DFT results

## NiPd3Si8 [Pm-3m]
PET-OMat-S (machine-learned potential) results
bulk modulus: 128 GPa

## Na2InGaSe4 [I-4], at p = 1.5 GPa
HSE06 results
remark: without LO-TO splitting
maximum zone-center phonon frequency (no LO-TO splitting): 262 cm^-1

## NiCuGe [Amm2]
SevenNet-l3i5 (machine-learned potential) results
volume per atom: 14 A^3/atom

## CaMn2O5 [Pmmn]
SOGGA results
magnetization M: 0.0 μB per atom